DFT results

At the r2SCAN meta-GGA level, N3 Ti2 Zr4 (Cm) shows an average Zr-site bond length (3 nearest neighbors) of 2.282 angstrom.